Simulation summary

## In2ScN3 [No. 8]
DFT (r2SCAN) results
mean atomic volume: 14.3 A^3/atom

## Sn14Si16Bi5 [No. 147], ISPIN = 1
DFT (r2SCAN) results
mean atomic volume: 28.8 A^3/atom

## SrAg2F4 [I4/mmm]
r²SCAN+rVV10 results
mean atomic volume: 14.3 A^3/atom

## MoMgF8 [No. 147]
r²SCAN+rVV10 results
mean atomic volume: 13.8 A^3/atom

## Zn3Sb2P4 [No. 3]
r²SCAN+rVV10 results
mean atomic volume: 23.1 A^3/atom

## Pd2S [P21212], no spin
r²SCAN+rVV10 results
mean atomic volume: 16.6 A^3/atom

## GaIr3Fe4 [No. 166]
DFT (r2SCAN) results
mean atomic volume: 13.3 A^3/atom

## Nb2Mo2Mn8InAlSn2 [P4/mmm]
r²SCAN+rVV10 results
mean atomic volume: 15.8 A^3/atom